crystal & system & theory & remark & E − E(AbC AcB) [meV per unit cell] & vdW gap d_vdW (atomic plane to atomic plane) [angstrom] \\
\hline
bilayer of PtSSe (Se-Pt-S from the bottom) on SnS2 in AbC BaC stacking & anion positions in capital letters, lowest plane first, strained to remove the lattice mismatch & optB86b-vdW & not checked against measurements; sensitive to the choice of valence shells & 12.68 & 3.019 \\